DFT results

Q: What does PET-MAD-S 1.6 (machine-learned potential) give for IrZn6 [Fm-3m]?
A: The bulk elastic modulus is 119 GPa.

Q: What does PET-OMat-S (machine-learned potential) give for NaBC [P6̄m2]?
A: The bulk elastic modulus is 136 GPa.

Task: estimate the DFT (PBEsol) result for ordered GaP₀.₂₅As₀.₂₅Sb₀.₅ [Pmm2].
Answer: bulk elastic modulus 63 GPa

Task: estimate the DFT (PBEsol) result for ordered KSbS₀.₅TeSe₀.₅ [P1].
Answer: bulk elastic modulus 14 GPa

Q: What does DFT (PBEsol) give for Cu₄PdZr [F4̄3m]?
A: The bulk elastic modulus is 174 GPa.

Task: estimate the PET-OMAD-S (machine-learned potential) result for chalcopyrite ZnGeSb₂ [I4̄2d].
Answer: bulk elastic modulus 49 GPa

Task: estimate the rigid-ion Morse (force field) result for BaGe2O5 [P-1].
Answer: bulk elastic modulus 100 GPa

Task: estimate the DFT (PBEsol) result for InHfMg₂ [P4/mmm].
Answer: bulk elastic modulus 73 GPa

Q: What does DFT (PBEsol) give for IrLaSi [P4/nmm]?
A: The bulk elastic modulus is 77 GPa.

Q: What does hybrid DFT (HSE06) give for W₆Ta [R3̄m]?
A: The bulk elastic modulus is 312 GPa.

Task: estimate the DFT (PBEsol) result for CaLuTeSe [R3m].
Answer: bulk elastic modulus 61 GPa

Task: estimate the DFT (PBEsol) result for Ga₂AgLiTe₄ [I4̄].
Answer: bulk elastic modulus 38 GPa

Task: estimate the PET-OMAD-S (machine-learned potential) result for ScLa₂Si₂ [Immm].
Answer: bulk elastic modulus 63 GPa

Task: estimate the SevenNet-l3i5 (machine-learned potential) result for V₂GaCrO₈ [C2/m].
Answer: bulk elastic modulus 87 GPa

Q: What does SevenNet-l3i5 (machine-learned potential) give for Mg2PdO4 [Cmmm]?
A: The bulk elastic modulus is 97 GPa.

Q: What does PET-MAD-S 1.6 (machine-learned potential) give for ordered Hf₀.₂₅Zr₀.₂₅Ti₀.₅Ge₀.₅Si₁.₅ [C2]?
A: The bulk elastic modulus is 121 GPa.

Q: What does SevenNet-0 (machine-learned potential) give for Ca2PtAuP2 [P-6m2]?
A: The bulk elastic modulus is 75 GPa.

Task: estimate the MACE-MPA-0 (machine-learned potential) result for Sr2ScTaO6 [P4/mmm].
Answer: bulk elastic modulus 150 GPa

Task: estimate the PET-OMat-S (machine-learned potential) result for SnHfGe₂O₈ [P2/m].
Answer: bulk elastic modulus 195 GPa

Task: estimate the DFT (PBEsol) result for PtIrMo₆ [P4/mmm].
Answer: bulk elastic modulus 294 GPa

Q: What does DFT (PBEsol) give for Li₇Ni [Fm3̄m]?
A: The bulk elastic modulus is 22 GPa.

Task: estimate the PET-OMAD-S (machine-learned potential) result for CaGa2Se4 [I422].
Answer: bulk elastic modulus 36 GPa

Task: estimate the DFT (PBEsol) result for ordered CdSnP₀.₅As₁.₅ [C2].
Answer: bulk elastic modulus 57 GPa

Q: What does DFT (PBEsol) give for BiLaO₄ [C2/c]?
A: The bulk elastic modulus is 119 GPa.